- rhombohedral MnPtBr₆ (manganese platinum bromide) [R3̄, no. 148]: HSE (remark: not the ground state; doubtful) hole conductivity effective mass (directional harmonic mean) 1.571 mₑ
- BaInP [P3m1]: r²SCAN hole conductivity effective mass (directional harmonic mean) 0.338 mₑ
- tetragonal In₄SnGeS₂ [I4̄, no. 82]: HISS hole conductivity effective mass (directional harmonic mean) 0.954 mₑ, ΔE_mix vs. I4̄2d In₂SnS and I4̄2d In₂GeS 7.600 meV atom⁻¹
- tetragonal K₂MgSiS₄ [I4̄2m, no. 121]: r2SCAN+D3(BJ)-ATM hole conductivity effective mass (directional harmonic mean) 1.379 mₑ, highest zone-center phonon frequency of the computed cell 515.8 cm⁻¹
- cubic intermetallic LiScAuIn [F4̄3m, no. 216]: GGA-PBEsol (remark: doubtful: the gap is so narrow that the bands may be inverted) hole conductivity effective mass (directional harmonic mean) 0.378 mₑ
- orthorhombic RbMg₃ZnPAs₂ [Pmm2, no. 25]: GGA-PBEsol (remark: doubtful) hole conductivity effective mass (directional harmonic mean) 0.539 mₑ
- rhombohedral Al₂AsSb [R3m, no. 160]: GGA-PBEsol hole conductivity effective mass (directional harmonic mean) 0.191 mₑ, Hill-averaged shear modulus GH 32.90 GPa, Young's modulus (Voigt–Reuss–Hill average) 83.62 GPa, single-crystal elastic constant C11 109.6 GPa, single-crystal elastic constant C12 37.91 GPa
- trigonal HfZr₂S₃Se₃ [P3m1, no. 156]: r2SCAN+D3(BJ) hole conductivity effective mass (directional harmonic mean) 0.327 mₑ
- orthorhombic Li₃Ti₃Ir₃Sn₂Si [Imm2, no. 44]: r²SCAN (remark: doubtful) hole conductivity effective mass (directional harmonic mean) 0.811 mₑ
- orthorhombic Zn₂SiO₄ [Cmmm, no. 65]: mTASK hole conductivity effective mass (directional harmonic mean) 0.810 mₑ
- rhombohedral TiGe₃C₄ [R3m, no. 160]: AM05 hole conductivity effective mass (directional harmonic mean) 0.528 mₑ
- FrAlS2 [C2/c]: GGA-PBEsol hole conductivity effective mass (directional harmonic mean) 1.947 mₑ, Hill-averaged shear modulus GH 8.26 GPa, Young's modulus (Voigt–Reuss–Hill average) 21.29 GPa, VRH Poisson's ratio 0.289, longitudinal wave velocity of the polycrystalline aggregate 2.577 km/s
- monoclinic MgSnPAs [Cc, no. 9]: GGA-PBEsol hole conductivity effective mass (directional harmonic mean) 0.189 mₑ, Hill-averaged shear modulus GH 23.55 GPa, Young's modulus (Voigt–Reuss–Hill average) 61.87 GPa, highest zone-center phonon frequency of the computed cell 348.4 cm⁻¹, VRH Poisson's ratio 0.314, longitudinal wave velocity of the polycrystalline aggregate 4.685 km/s
- hexagonal Sr₂Zn₂Sb₂O [P6₃/mmc, no. 194]: r2SCAN+D3(BJ)-ATM hole conductivity effective mass (directional harmonic mean) 0.160 mₑ
- MgSiPAs [I212121]: r²SCAN hole conductivity effective mass (directional harmonic mean) 0.318 mₑ
- tetragonal Na₂InPS₄ [I4̄2m, no. 121]: DFT-LDA (remark: doubtful) hole conductivity effective mass (directional harmonic mean) 1.038 mₑ
- monoclinic Cd₂PbO₄ (cadmium lead oxide) [C2/m, no. 12]: PBEsol+U (remark: doubtful: the gap is so narrow that the bands may be inverted) hole conductivity effective mass (directional harmonic mean) 1.172 mₑ
- monoclinic ZnCdAl₂Ga₂O₈ [C2/m, no. 12]: GGA-PBEsol (remark: doubtful) hole conductivity effective mass (directional harmonic mean) 1.472 mₑ
- rhombohedral KAsTe₂ [R3m, no. 160]: LAK hole conductivity effective mass (directional harmonic mean) 0.797 mₑ
- orthorhombic ScGa₂AlN₄ (scandium gallium aluminum nitride) [Pmm2, no. 25]: r²SCAN (remark: doubtful) hole conductivity effective mass (directional harmonic mean) 1.369 mₑ
- YAgSeS [Cm]: DFT-LDA hole conductivity effective mass (directional harmonic mean) 0.395 mₑ, ΔE_mix vs. C2/m YAgS₂ and C2/m YAgSe₂ 8.029 meV atom⁻¹
- cubic intermetallic MgHfIrGa [F4̄3m, no. 216]: TM hole conductivity effective mass (directional harmonic mean) 0.561 mₑ
- NaLiBe2P2 [P-3m1]: r²SCAN hole conductivity effective mass (directional harmonic mean) 0.441 mₑ, Hill-averaged shear modulus GH 44.41 GPa, Young's modulus (Voigt–Reuss–Hill average) 105.5 GPa, single-crystal elastic constant C11 202.9 GPa, single-crystal elastic constant C12 44.27 GPa
- monoclinic Cs₂LaBiSe₄ (cesium lanthanum bismuth selenide) [P2/m, no. 10]: r²SCAN hole conductivity effective mass (directional harmonic mean) 0.580 mₑ